- Sc<sub>3</sub>Os<sub>3</sub>BeSi<sub>2</sub> (P-62m, #189): r2SCAN ΔE<sub>f</sub> -0.70 eV atom⁻¹
- LiH (lithium hydride) (Fm-3m, #225): r2SCAN ΔE<sub>f</sub> -0.47 eV atom⁻¹ [expt.: formation enthalpy -90 kJ/mol, or -0.466 eV/atom (rock salt, 298 K)]
- NaHf2NF6 (C2/m): HSE06 ΔE<sub>f</sub> -3.30 eV atom⁻¹
- Bi<sub>2</sub>MnGaO<sub>6</sub> (Pc, #7): r²SCAN+U+rVV10 ΔE<sub>f</sub> -1.70 eV atom⁻¹
- BaSrTe<sub>4</sub> (P4/nbm, #125): PBE ΔE<sub>f</sub> -1.17 eV atom⁻¹
- NaSiON (Pca2<sub>1</sub>, #29): r2SCAN ΔE<sub>f</sub> -1.92 eV atom⁻¹
- Mn<sub>7</sub>O<sub>8</sub> (Fm-3m, #225): r²SCAN+U ΔE<sub>f</sub> -1.97 eV atom⁻¹
- GdCoF<sub>6</sub> (R-3, #148): r2SCAN ΔE<sub>f</sub> -3.21 eV atom⁻¹
- Ta<sub>2</sub>CS (P6<sub>3</sub>/mmc, #194): r²SCAN+rVV10 ΔE<sub>f</sub> -0.84 eV atom⁻¹
- MgFeBeH<sub>6</sub> (P4/n, #85): r2SCAN ΔE<sub>f</sub> -0.10 eV atom⁻¹
- Ca<sub>2</sub>Ir<sub>2</sub>Zn<sub>2</sub>B (I4/mmm, #139): r2SCAN ΔE<sub>f</sub> -0.47 eV atom⁻¹
- LaPtCu (P-62m, #189): r2SCAN ΔE<sub>f</sub> -0.77 eV atom⁻¹
- Co3OF5 (P1): PBE+U ΔE<sub>f</sub> -2.04 eV atom⁻¹
- BaCdS<sub>2</sub> (P3<sub>1</sub>21, #152): HSEsol ΔE<sub>f</sub> -1.47 eV atom⁻¹
- MnRhIr (P4/mmm): r2SCAN ΔE<sub>f</sub> -0.30 eV atom⁻¹
- NiZrCl<sub>6</sub> (Pnn2, #34): r²SCAN+U ΔE<sub>f</sub> -1.65 eV atom⁻¹